According to DFT-PBEsol, As1 Nb3 S6 in P2<sub>1</sub>/m, monoclinic has a density of states within about 0.4 eV of the Fermi energy of 0.458 states/eV per atom.

According to DFT-PBEsol, Sb substituting for Si in Nb2MnSi2 in P4/mbm (1 in 12) (remark: not the ground state) has a density of states within about 0.4 eV of the Fermi energy of 0.613 states/eV per atom, a spin polarisation in the vicinity of the Fermi level of -8.82 %, a net magnetic moment of the simulation cell (spin only) of 13.03 μ_B and a maximum spin magnetic moment on a single atom of 2.294 μ_B.

At the DFT-PBEsol level, Ni<sub>As</sub> in As1 Cu3 S4 in Pmn2<sub>1</sub>, orthorhombic (site fraction 1/4) shows a density of states within about 0.4 eV of the Fermi energy of 0.382 states/eV per atom.

At the optB88-vdW level, Re<sub>As</sub> (6-fold site) in arsenic selenide in C2/m, monoclinic (site fraction 1/12) shows a net magnetic moment of the simulation cell (spin only) of 1.997 μ_B and a maximum spin magnetic moment on a single atom of 1.245 μ_B.

According to DFT-PBEsol, Cu1 Ni5 in P4/mmm, tetragonal has a unit-cell edge length a of 2.459 Å, a lattice parameter c of 10.44 Å, a density of 9.391 g/cm³, a mean nearest-neighbour (NN) spacing of 2.441 Å and a separation of the closest pair of atoms of 2.435 Å.

According to DFT-r2SCAN, ordered Al<sub>0.75</sub>Ga<sub>0.25</sub>Sb in P-43m, cubic has a formation enthalpy of -0.25 eV/atom.

At the DFT-HSE06 level, C1 Ge11 in C2, monoclinic shows a calculated largest energy gap near the Fermi level of 0.542 eV and a calculated energy gap between occupied and unoccupied states of 0.542 eV.

According to HISS, V<sub>In</sub><sup>0</sup> in In2 Sc1 Zn1 in Cmcm, orthorhombic (supercell of 32 atoms) has a density of states within about 0.4 eV of the Fermi energy of 0.365 states/eV per atom.

According to DFT-HSE06, Al8 C2 O1 S7 in Cm, monoclinic has an average bond length from O to its 3 closest atoms of 1.893 Å and an average bond length from S to its 3 closest atoms of 2.282 Å.

According to PET-MAD-S 1.6 (machine-learned potential), a (010) slab of Co1 Nb1 P1 in Pnma, orthorhombic (3.6 Å thin film) has a surface energy per unit area of 2.56 J m⁻².

At the rMS-RPBEl level, CaAu2In2 in I4/mmm (remark: doubtful: it includes the strain energy of another functional's geometry) shows a formation enthalpy of -0.54 eV/atom.

According to HSEsol, the (110) surface of Sc2Au3Ag in P4mm (12.4 Å film) has an E<sub>vac</sub> − E<sub>F</sub> of 4.31 eV.